| Formula | Space group | System | Theory | Cleaving energy [J m⁻²] |
|---|---|---|---|---|
| orthorhombic mercury selenide | Pnma | 2D form, 3 layers | SevenNet-l3i5+D3(BJ) (machine-learned potential) | 0.49 |
| NaTaOCl4 | C2/m | sheet, 1 layer | optB88-vdW | 0.35 |